SiHCl adsorbed on Ir(111) by rev-vdW-DF2 => nearest-neighbour Si_ads–Ir_surf distance 2.33 angstrom, nearest-neighbour Cl_ads–Ir_surf distance 2.54 angstrom, intramolecular Si–H bond length of the adsorbed species 1.49 angstrom, intramolecular Si–Cl bond length of the adsorbed species 2.21 angstrom
SiFI2 adsorbed on Si-terminated IrSi(011) (axes b < a < c) by rev-vdW-DF2 (remark: some starts fell apart, so it may be short-lived) => nearest-neighbour Si_ads–Ir_surf distance 2.27 angstrom, nearest-neighbour I_ads–Si_surf distance 2.75 angstrom, intramolecular F–Si bond length of the adsorbed species 1.61 angstrom, longest Si–I bond in the adsorbed species 2.67 angstrom